DFT results

r²SCAN+rVV10//rev-vdW-DF2 predicts that C2H4/Rh(100) (A = 1.16 nm²) has an average adsorption energy per adsorbate at a coverage of 6.0 nm⁻² (negative if bound) of -1.39 eV and an average adsorption energy per adsorbate at a coverage of 6.9 nm⁻² (negative if bound) of -1.18 eV.